Computed values

tetragonal ZrO2:La,Nb (P42/nmc, 6.25% La and 6.25% Nb relative to all cations) (zero stress, one Zr28La2Nb2O64 special quasirandom structure (SQS)) was studied in LDA (remark: the same calculation in r2SCAN+rVV10 missed its lab check), where its orientationally averaged static dielectric constant, clamped cell equals 41.3, its lowest principal static κ at fixed strain equals 26.1, its intermediate principal low-frequency dielectric constant at constant strain, ionic plus electronic equals 37.4 and its largest principal static εr at constant strain equals 60.5.
tetragonal (P42/nmc) ZrO2 with Ti on 6.25% of the cation sites (clamped to the polar phase's (001) plane at -3% biaxial strain, in its own lowest orientation, one quasi-random Zr30Ti2O64 cell) was studied in LDA (remark: the same calculation in r2SCAN+rVV10 missed its lab check), where its orientationally averaged static dielectric constant, clamped cell equals 40.4, its static εr normal to the film (constant strain, C4 axis along the film normal) equals 20.9, its lowest principal static κ at fixed strain equals 20.8, its intermediate principal low-frequency dielectric constant at constant strain, ionic plus electronic equals 44.9 and its largest principal static εr at constant strain equals 55.5.
CaZrO3 in its perovskite form ((001) film at +3% biaxial strain, space group Cc, pseudocubic axes a ≤ b, single domain at 0 K and fixed strain) was studied in r2SCAN+rVV10 with PBEsol's Born charges and ε∞ (remark: not checked against measurements), where its mean static dielectric constant ε0 equals 24.3, its static k value in the film thickness direction equals 21.1, its static dielectric constant along a equals 25.9, its b-axis static dielectric constant equals 26.0 and its static relative permittivity along the c axis equals 21.1.
Within HSE06, polar orthorhombic (Pca21) HfO2 with Zr on 25% of the cation sites, with the dopants filling adjacent cation planes in turn, normal to the polar phase's b axis (stress-free, Hf24Zr8O64 cell) is found to have an orientationally averaged static dielectric constant, clamped cell of 21.7, a static dielectric constant for E ∥ a (long axis), clamped cell of 19.0, a strain-clamped static dielectric constant εbb of 23.5 and a polar-axis (c) static dielectric constant, strain-clamped of 22.5.
monoclinic (P21/c) Hf0.25Zr0.75O2 with uncompensated vacancies on 4.69% of the O sites (stress-free, one quasi-random Zr24Hf8O61 cell) was studied in PBEsol (remark: not checked against measurements), where its orientationally averaged static dielectric constant, clamped cell equals 20.6, its one third of the trace of the optical dielectric tensor equals 6.26, its lowest principal static κ at fixed strain equals 16.4, its intermediate principal low-frequency dielectric constant at constant strain, ionic plus electronic equals 21.7 and its largest principal static εr at constant strain equals 23.8.
Within LDA, polar orthorhombic ZrO2 with Ti substituting for 12.5% of the cations (zero stress, one Zr28Ti4O64 special quasirandom structure (SQS)) is found to have an orientationally averaged static dielectric constant, clamped cell of 28.4, a static dielectric constant for E ∥ a (long axis), clamped cell of 24.2, a strain-clamped static dielectric constant εbb of 31.2 and a polar-axis (c) static dielectric constant, strain-clamped of 29.9.
HfO2 with the monoclinic P21/c structure and dual cation substitution by Gd (3.12%) and Ta (3.12%) (zero stress, one Hf30GdTaO64 special quasirandom structure (SQS)) was studied in PBEsol, where its orientationally averaged static dielectric constant, clamped cell equals 18.6, its lowest principal static κ at fixed strain equals 15.1, its intermediate principal low-frequency dielectric constant at constant strain, ionic plus electronic equals 19.3 and its largest principal static εr at constant strain equals 21.3.
Within r2SCAN+rVV10, P42/nmc tetragonal HfO2 containing 6.25% cerium on the metal sites (lattice-matched to the polar phase's (111) plane under -3% biaxial strain, own minimum-energy orientation, cation disorder from a single Hf30Ce2O64 SQS) (remark: this method missed its lab check; the tetragonal cell is distorted, and is tetragonal only on average) is found to have an orientationally averaged static dielectric constant, clamped cell of 20.0, a static εzz at fixed strain, z along the film normal and the fourfold axis at about 55° to z of 16.7, a lowest principal static κ at fixed strain of 15.9, an intermediate principal low-frequency dielectric constant at constant strain, ionic plus electronic of 18.9 and a largest principal static εr at constant strain of 25.2.
monoclinic (P21/c) HfO2 with Sc on 6.25% of the cation sites and compensating vacancies on 1.56% of the O sites (clamped to the polar phase's (001) plane at -2% biaxial strain, in its own lowest orientation, one quasi-random Hf30Sc2O63 cell) was studied in r2SCAN+rVV10 (remark: not checked against measurements), where its orientationally averaged static dielectric constant, clamped cell equals 16.3, its strain-clamped static relative permittivity normal to the film, longest cell axis out of plane and unique twofold axis in plane equals 14.4, its one third of the trace of the optical dielectric tensor equals 4.58, its lowest principal static κ at fixed strain equals 14.0, its intermediate principal low-frequency dielectric constant at constant strain, ionic plus electronic equals 17.1 and its largest principal static εr at constant strain equals 17.9.
Within r2SCAN+rVV10, monoclinic (P21/c) Hf0.5Zr0.5O2 with Ca on 6.25% of the cation sites and compensating vacancies on 3.12% of the O sites (clamped to the polar phase's (001) plane at +2% biaxial strain, in its own lowest orientation, one quasi-random Hf15Zr15Ca2O62 cell) (remark: not checked against measurements) is found to have an orientationally averaged static dielectric constant, clamped cell of 17.9, a static permittivity normal to the film at fixed strain, with its long axis in the film's plane and its twofold axis in the film's plane of 20.0, a one third of the trace of the optical dielectric tensor of 4.58, a lowest principal static κ at fixed strain of 15.3, an intermediate principal low-frequency dielectric constant at constant strain, ionic plus electronic of 18.4 and a largest principal static εr at constant strain of 20.1.
HfO2 (polar orthorhombic Pca2₁) doped with Y on 6.25% of the cation sublattice and charge-balanced by vacancies on 1.56% of O sites (zero stress, one Hf30Y2O63 special quasirandom structure (SQS)) was studied in r2SCAN, where its orientationally averaged static dielectric constant, clamped cell equals 21.7, its static dielectric constant for E ∥ a (long axis), clamped cell equals 19.1, its strain-clamped static dielectric constant εbb equals 23.2 and its polar-axis (c) static dielectric constant, strain-clamped equals 22.8.
Within r2SCAN+rVV10, Gd-doped tetragonal (P42/nmc) ZrO2 with Gd on 6.25% of cation sites and compensating vacancies on 1.56% of O sites (zero stress, one Zr30Gd2O63 special quasirandom structure (SQS)) (remark: this method missed its lab check) is found to have an orientationally averaged static dielectric constant, clamped cell of 41.6, a lowest principal static κ at fixed strain of 21.2, an intermediate principal low-frequency dielectric constant at constant strain, ionic plus electronic of 51.3 and a largest principal static εr at constant strain of 52.2.
(Al, Cl) co-doped anatase TiO2 (1 Al_Ti + 1 Cl_O in 16 f.u.) (lowest-energy arrangement identified, zero stress, space group P1, ideal anatase setting with a ≤ b, monodomain, clamped (constant-strain) response at 0 K) was studied in PBEsol (remark: the same calculation in r2SCAN+rVV10 missed its lab check; the cell is polar, so this may be a frozen ferroelectric's response), where its mean static dielectric constant ε0 equals 53.5, its static dielectric constant along a equals 51.4, its b-axis static dielectric constant equals 79.5 and its static relative permittivity along the c axis equals 29.5.
P42/nmc tetragonal Hf0.5Zr0.5O2 containing 18.8% cerium on the metal sites (zero stress, one Hf13Zr13Ce6O64 special quasirandom structure (SQS)) was studied in HSE06 (remark: the same calculation in r2SCAN+rVV10 missed its lab check; the tetragonal cell is distorted, and is tetragonal only on average), where its orientationally averaged static dielectric constant, clamped cell equals 32.8, its lowest principal static κ at fixed strain equals 24.5, its intermediate principal low-frequency dielectric constant at constant strain, ionic plus electronic equals 33.1 and its largest principal static εr at constant strain equals 40.7.
HfO2:Mg (6.25 cat%) in the monoclinic P21/c phase with compensating V_O on 3.12% of sites (lattice-matched to the polar phase's (111) plane under 0% biaxial strain, own minimum-energy orientation, cation disorder from a single Hf30Mg2O62 SQS) was studied in r2SCAN (remark: not checked against measurements; the monoclinic phase is strongly distorted), where its orientationally averaged static dielectric constant, clamped cell equals 24.5, its εzz(0) at fixed strain, z along the film normal, long axis ≈55° and twofold axis ≈55° from z, z within its acute angle equals 20.6, its one third of the trace of the optical dielectric tensor equals 4.41, its lowest principal static κ at fixed strain equals 15.4, its intermediate principal low-frequency dielectric constant at constant strain, ionic plus electronic equals 22.0 and its largest principal static εr at constant strain equals 36.0.
Ca-doped tetragonal (P42/nmc) ZrO2 with Ca on 3.12% of cation sites and compensating vacancies on 1.56% of O sites (lattice-matched to the polar phase's (111) plane under 0% biaxial strain, own minimum-energy orientation, cation disorder from a single Zr31CaO63 SQS) was studied in r2SCAN+rVV10 (remark: this method missed its lab check), where its orientationally averaged static dielectric constant, clamped cell equals 46.9, its static εzz at fixed strain, z along the film normal and the fourfold axis at about 55° to z equals 45.6, its lowest principal static κ at fixed strain equals 19.7, its intermediate principal low-frequency dielectric constant at constant strain, ionic plus electronic equals 59.8 and its largest principal static εr at constant strain equals 61.1.
monoclinic (P21/c) HfO2 with N on 1.56% of the anion sites and F on 1.56% of the anion sites (stress-free, Hf32O62NF cell) was studied in LDA, where its orientationally averaged static dielectric constant, clamped cell equals 17.3, its lowest principal static κ at fixed strain equals 14.3, its intermediate principal low-frequency dielectric constant at constant strain, ionic plus electronic equals 18.0 and its largest principal static εr at constant strain equals 19.6.
monoclinic HfO2 (P21/c), 50% Zr on cation sites, with adjacent dopant planes stacked along the polar phase's c axis (fully relaxed Hf16Zr16O64 supercell) was studied in r2SCAN, where its orientationally averaged static dielectric constant, clamped cell equals 18.8, its lowest principal static κ at fixed strain equals 15.5, its intermediate principal low-frequency dielectric constant at constant strain, ionic plus electronic equals 19.5 and its largest principal static εr at constant strain equals 21.4.
Hf0.5Zr0.5O2 with the monoclinic P21/c structure and dual cation substitution by Al (6.25%) and W (3.12%) (zero stress, one Zr15Hf14Al2WO64 special quasirandom structure (SQS)) was studied in r2SCAN, where its orientationally averaged static dielectric constant, clamped cell equals 19.3, its lowest principal static κ at fixed strain equals 15.9, its intermediate principal low-frequency dielectric constant at constant strain, ionic plus electronic equals 20.0 and its largest principal static εr at constant strain equals 22.1.
Within LDA, TiO2 (anatase, 16 f.u.) with Al on 1 of the Ti sites and 1 H in interstitial positions (lowest-energy arrangement identified, zero stress, space group P1, ideal anatase setting with a ≤ b, monodomain, clamped (constant-strain) response at 0 K) (remark: the same calculation in r2SCAN+rVV10 missed its lab check) is found to have a mean static dielectric constant ε0 of 39.8, a static dielectric constant along a of 46.8, a b-axis static dielectric constant of 47.6 and a static relative permittivity along the c axis of 25.2.
Nd-doped tetragonal (P42/nmc) ZrO2 with Nd on 12.5% of cation sites and compensating vacancies on 3.12% of O sites (zero stress, one Zr28Nd4O62 special quasirandom structure (SQS)) was studied in LDA (remark: the same calculation in r2SCAN+rVV10 missed its lab check), where its orientationally averaged static dielectric constant, clamped cell equals 31.7, its lowest principal static κ at fixed strain equals 26.0, its intermediate principal low-frequency dielectric constant at constant strain, ionic plus electronic equals 31.4 and its largest principal static εr at constant strain equals 37.8.
polar orthorhombic HfO2 with Ce substituting for 12.5% of the cations ((001) film, biaxial strain ε = +2%, one quasi-random cation arrangement in a Hf28Ce4O64 cell) was studied in r2SCAN+rVV10 (remark: not checked against measurements), where its orientationally averaged static dielectric constant, clamped cell equals 26.1, its static relative permittivity εr along the film normal at constant strain equals 27.0, its one third of the trace of the optical dielectric tensor equals 5.03, its static dielectric constant for E ∥ a (long axis), clamped cell equals 22.2, its strain-clamped static dielectric constant εbb equals 29.0 and its polar-axis (c) static dielectric constant, strain-clamped equals 27.0.
Within r2SCAN+rVV10, yttrium and scandium co-doped monoclinic Hf0.5Zr0.5O2 (P21/c) on 3.12% and 3.12% of cation sites respectively, with 1.56% of O sites vacant for charge compensation (zero stress, one Hf15Zr15YScO63 special quasirandom structure (SQS)) is found to have an orientationally averaged static dielectric constant, clamped cell of 18.2, a lowest principal static κ at fixed strain of 15.2, an intermediate principal low-frequency dielectric constant at constant strain, ionic plus electronic of 19.0 and a largest principal static εr at constant strain of 20.4.
Within r2SCAN, ZrO2:Sc (6.25 cat%) in the monoclinic P21/c phase with compensating V_O on 1.56% of sites (lattice-matched to the polar phase's (001) plane under -3% biaxial strain, own minimum-energy orientation, cation disorder from a single Zr30Sc2O63 SQS) (remark: not checked against measurements) is found to have an orientationally averaged static dielectric constant, clamped cell of 18.5, a strain-clamped static relative permittivity normal to the film, longest cell axis out of plane and unique twofold axis in plane of 16.1, a one third of the trace of the optical dielectric tensor of 4.83, a lowest principal static κ at fixed strain of 15.8, an intermediate principal low-frequency dielectric constant at constant strain, ionic plus electronic of 19.4 and a largest principal static εr at constant strain of 20.2.